With DFT-r2SCAN, we obtain for an excess Ir atom in non-crystalline MgSiO$_3$ (in the +2 charge state, mean over the most stable site of each cell) (remark: a learned potential made the glass) a Bader charge of Ir of 0.91 e and a net spin moment of 1 μB.
With DFT-r2SCAN, we obtain for an interstitial Ir in organosilicate glass (SiCOH) with CH$_2$ making up a quarter of the inter-silicon bridges (in the +2 charge state, mean over the most stable site of each cell) (remark: the glass is a bond-switching model; an electronic state is unsure) a Bader charge of Ir of 0.31 e and a net spin moment of 1 μB.
With DFT-r2SCAN, we obtain for an excess Ir atom in non-crystalline Y$_2$O$_3$ (in the 0 charge state, mean over the most stable site of each cell) (remark: a learned potential made the glass) a Bader charge of Ir of -0.23 e and a net spin moment of 1 μB.
Calculations on an extra Ir atom in borosilicate glass with four B to 15 Si (q = 0, mean over supercells) with DFT-r2SCAN (remark: the glass is a bond-switching model) yield a Bader charge of Ir (at the start of migration) of -0.14 e, a net spin moment (at the start of migration) of 1 μB, a distance from Ir to its nearest atom (at the start of migration) of 1.88 Å and a strain energy of the glass (at the start of migration) of 5.92 eV.
With DFT-r2SCAN, we obtain for an excess Ir atom in non-crystalline Ta$_2$O$_5$ (in the 0 charge state, mean over the most stable site of each cell) (remark: a learned potential made the glass) a Bader charge of Ir of 0.23 e and a net spin moment of 1 μB.
With DFT-r2SCAN, we obtain for an Ir-for-Ni substitution in NiSi$_2$ [Fm$\bar{3}$m, no. 225] a Bader charge of Ir of -2.37 e, a magnetic moment of Ir of 0 μB, a relaxation volume of 6.1 Å³ and a shortest Ir-Si distance of 2.43 Å.
With r2SCAN on r2SCAN+rVV10 geometries, we obtain for a surface Ir atom (bonded to H and 9 Ir, and to Si of the adsorbate; 1.1 Å below the adsorbate-free surface's top heavy atom) beside reacted SiH2(NMe2)2 (split into C4H12N2Si (on Ir and O), H (on O) and H (on Ir)) on (111) surface of iridium with 25% of its fcc hollows occupied by oxygen in a 2×2 superstructure (coverage 0.98 × 10¹⁴ cm⁻²) (remark: other products may be lower) a Bader charge of Ir (ground state) of -0.61 e and a Bader charge of Ir (with the core hole, counting its charge) of -0.71 e.